Computed values

r2SCAN gives MgFBr [#194] (+1.2% axial strain in the [1-100] direction) a volume of 23 Å³ per atom.
PBE gives Ta2NbCN2 [Pm] (+1.5% biaxial strain in the (100) plane) a volume of 12 Å³ per atom.
PBE predicts that WTeMo2O12 [#107] (biaxially strained by +3% in the (001) plane) has a volume of 15 Å³ per atom.
PET-OMat-S (machine-learned potential) gives GaAlNP [#156] a volume of 15 Å³ per atom.